DFT results

transition-state theory on rev-vdW-DF2//r2SCAN+rVV10 run on clean (110) facet of W, tris(methylcyclopentadienyl)yttrium adsorbed on a full inhibitor layer of aniline (bound by aniline → C6H6N* + ½ H2; 2.7 per nm²), 1.48 nm² surface unit cell (remark: not checked against measurements; with estimated vibrations) finished: Arrhenius activation energy of molecular desorption (250 °C) = 0.77 eV, log10 of the rate constant of molecular desorption in s⁻¹ (150 °C) = 9.0, log10 of the rate constant of molecular desorption in s⁻¹ (250 °C) = 10.8, log10 of the rate constant of molecular desorption in s⁻¹ (350 °C) = 12.0
transition-state theory on HSE06-D3(BJ)//r2SCAN+rVV10 run on amorphous MoO3 with 4.1 OH/nm² (model of the native oxide on Mo), bis(ethylcyclopentadienyl)ruthenium adsorbed on a full inhibitor layer of (dimethylamino)trimethylsilane (bound by SiMe3(NMe2) + H* → SiC3H9* + C2H7N; 2.7 per nm²), 1.46 nm² surface unit cell (remark: not checked against measurements; one patch of a glass that a learned potential made; with estimated vibrations) finished: Arrhenius activation energy of molecular desorption (250 °C) = 0.76 eV, log10 of the rate constant of molecular desorption in s⁻¹ (150 °C) = 9.2, log10 of the rate constant of molecular desorption in s⁻¹ (250 °C) = 10.9, log10 of the rate constant of molecular desorption in s⁻¹ (350 °C) = 12.1
transition-state theory on rev-vdW-DF2//r2SCAN+rVV10 run on clean (10-10) facet of Ru, MoCl5 adsorbed, 0.92 nm² surface unit cell (remark: this method missed its lab check on desorption; its electronic state is in doubt; r2SCAN+rVV10's magnetism here may be an artefact) finished: Arrhenius activation energy of molecular desorption (250 °C) = 6.86 eV, log10 of the rate constant of molecular desorption in s⁻¹ (150 °C) = -62.7, log10 of the rate constant of molecular desorption in s⁻¹ (250 °C) = -47.1, log10 of the rate constant of molecular desorption in s⁻¹ (350 °C) = -36.5, log10 of the rate constant of molecular desorption in s⁻¹ (450 °C) = -28.8
transition-state theory on optB88-vdW//r2SCAN+rVV10 run on bare TiN(100), bis(acetylacetonato)dioxomolybdenum adsorbed on a full inhibitor layer of aniline (bound by aniline → C6H6N* + ½ H2; 4.5 per nm²), less one molecule per cell,, 1.78 nm² cell (remark: not checked against measurements; it binds more strongly between the inhibitors; its electronic state is in doubt; rates may be too high at low temperature; with estimated vibrations) finished: Arrhenius activation energy of molecular desorption (250 °C) = 1.01 eV, log10 of the rate constant of molecular desorption in s⁻¹ (150 °C) = 6.5, log10 of the rate constant of molecular desorption in s⁻¹ (250 °C) = 8.8, log10 of the rate constant of molecular desorption in s⁻¹ (350 °C) = 10.4
transition-state theory on r2SCAN+rVV10 run on a-HfO2 (F coverage: 6.7 nm⁻²), tetrakis(dimethylamido)hafnium adsorbed, 1.19 nm² surface unit cell (remark: not checked against measurements; one patch of a glass that a learned potential made; the slab has a lower form) finished: Arrhenius activation energy of molecular desorption (250 °C) = 2.74 eV, log10 of the prefactor of molecular desorption in s⁻¹ (250 °C) = 23.2, log10 of the rate constant of molecular desorption in s⁻¹ (150 °C) = -9.4, log10 of the rate constant of molecular desorption in s⁻¹ (250 °C) = -3.2, log10 of the rate constant of molecular desorption in s⁻¹ (350 °C) = 1.1, log10 of the rate constant of molecular desorption in s⁻¹ (450 °C) = 4.1
transition-state theory on r2SCAN+rVV10 run on amorphous SiO2 with 4.1 OH per nm², bis(ethylcyclopentadienyl)ruthenium adsorbed on a full inhibitor layer of (tert-butyl)(dimethylamino)dimethylsilane (bound by SiMe2(tBu)(NMe2) + H* → SiC6H15* + C2H7N; 2.1 per nm²), less one molecule per cell,, 1.45 nm² cell (remark: not checked against measurements; one patch of a glass that a learned potential made; the slab has a lower form; with estimated vibrations) finished: Arrhenius activation energy of molecular desorption (250 °C) = 0.79 eV, log10 of the prefactor of molecular desorption in s⁻¹ (250 °C) = 18.2, log10 of the rate constant of molecular desorption in s⁻¹ (150 °C) = 8.8, log10 of the rate constant of molecular desorption in s⁻¹ (250 °C) = 10.6, log10 of the rate constant of molecular desorption in s⁻¹ (350 °C) = 11.8
transition-state theory on optB88-vdW//r2SCAN+rVV10 run on clean (110) facet of Mo, AlCl3 adsorbed on a full inhibitor layer of butanethiol (bound by BuSH → C4H9S* + ½ H2; 5.9 per nm²), 1.54 nm² surface unit cell (remark: not checked against measurements; with estimated vibrations) finished: Arrhenius activation energy of molecular desorption (250 °C) = 0.44 eV, log10 of the rate constant of molecular desorption in s⁻¹ (150 °C) = 10.8, log10 of the rate constant of molecular desorption in s⁻¹ (250 °C) = 11.8, log10 of the rate constant of molecular desorption in s⁻¹ (350 °C) = 12.5
transition-state theory on r2SCAN+rVV10 run on clean (111) facet of Rh, MoO2Cl2 adsorbed on a full inhibitor layer of aniline (bound by aniline → C6H6N* + ½ H2; 3.0 per nm²), 0.99 nm² surface unit cell (remark: not checked against measurements; r2SCAN+rVV10's magnetism here may be an artefact; with estimated vibrations) finished: Arrhenius activation energy of molecular desorption (400 °C) = 0.96 eV, log10 of the prefactor of molecular desorption in s⁻¹ (400 °C) = 17.1, log10 of the rate constant of molecular desorption in s⁻¹ (250 °C) = 7.7, log10 of the rate constant of molecular desorption in s⁻¹ (400 °C) = 9.8, log10 of the rate constant of molecular desorption in s⁻¹ (550 °C) = 11.1
transition-state theory on HSE06-D3(BJ)//r2SCAN+rVV10 run on a-Si3N4 with 4.3 NH2/nm² and 4.3 NH/nm², bis(cyclopentadienyl)dihydridomolybdenum adsorbed on a full inhibitor layer of acetic acid (bound by AcOH + NH2* → C2H3O2* + NH3; 4.3 per nm²), 1.16 nm² surface unit cell (remark: not checked against measurements; one patch of a glass that a learned potential made; the slab has a lower form; with estimated vibrations) finished: Arrhenius activation energy of molecular desorption (250 °C) = 0.79 eV, log10 of the rate constant of molecular desorption in s⁻¹ (150 °C) = 7.6, log10 of the rate constant of molecular desorption in s⁻¹ (250 °C) = 9.4, log10 of the rate constant of molecular desorption in s⁻¹ (350 °C) = 10.6
transition-state theory on rev-vdW-DF2//r2SCAN+rVV10 run on bare C54 TiSi2(001) surface, (cyclopentadienyl)trimethoxohafnium adsorbed, 1.57 nm² surface unit cell (remark: not checked against measurements; the slab has a lower form) finished: Arrhenius activation energy of molecular desorption (250 °C) = 3.19 eV, log10 of the rate constant of molecular desorption in s⁻¹ (150 °C) = -15.5, log10 of the rate constant of molecular desorption in s⁻¹ (250 °C) = -8.3, log10 of the rate constant of molecular desorption in s⁻¹ (350 °C) = -3.3, log10 of the rate constant of molecular desorption in s⁻¹ (450 °C) = 0.2
transition-state theory on r2SCAN+rVV10 run on clean (111) facet of Cu, HfCl4 adsorbed on a full inhibitor layer of 1,2-ethanedithiol (bound by ethanedithiol → C2H5S2* + ½ H2; 6.1 per nm²), 1.48 nm² surface unit cell (remark: not checked against measurements; with estimated vibrations) finished: Arrhenius activation energy of molecular desorption (250 °C) = 0.66 eV, log10 of the prefactor of molecular desorption in s⁻¹ (250 °C) = 16.8, log10 of the rate constant of molecular desorption in s⁻¹ (150 °C) = 9.0, log10 of the rate constant of molecular desorption in s⁻¹ (250 °C) = 10.5, log10 of the rate constant of molecular desorption in s⁻¹ (350 °C) = 11.5
transition-state theory on HSE06-D3(BJ)//r2SCAN+rVV10 run on wurtzite CoO(0001) with 5.7 bridging OH per nm² (a model of cobalt's native oxide), bis(ethylcyclopentadienyl)ruthenium adsorbed on a full inhibitor layer of 3-hexyne (bound by hexyne + H* → C6H11*; 2.8 per nm²), less one molecule per cell,, 1.40 nm² cell (remark: not checked against measurements; with estimated vibrations) finished: Arrhenius activation energy of molecular desorption (250 °C) = 0.81 eV, log10 of the rate constant of molecular desorption in s⁻¹ (150 °C) = 8.6, log10 of the rate constant of molecular desorption in s⁻¹ (250 °C) = 10.5, log10 of the rate constant of molecular desorption in s⁻¹ (350 °C) = 11.7
transition-state theory on optB88-vdW//r2SCAN+rVV10 run on amorphous Al2O3 with 7.2×10¹⁴ OH/cm², bis(acetylacetonato)dioxomolybdenum adsorbed on a full inhibitor layer of acetylacetone (enol) (bound by Hacac + OH* → C5H7O2* + H2O; 3.6 per nm²), 1.11 nm² surface unit cell (remark: not checked against measurements; crowded by its periodic images; one patch of a glass that a learned potential made; the slab has a lower form; with estimated vibrations) finished: Arrhenius activation energy of molecular desorption (250 °C) = 0.94 eV, log10 of the rate constant of molecular desorption in s⁻¹ (150 °C) = 7.4, log10 of the rate constant of molecular desorption in s⁻¹ (250 °C) = 9.5, log10 of the rate constant of molecular desorption in s⁻¹ (350 °C) = 11.0